First-principles data

α-tantalum hemicarbide by DFT-LDA -> density of electronic states g(E) within roughly 0.2 eV on either side of the Fermi level 0.244 states/eV per atom, average vF 4.348 10⁵ m/s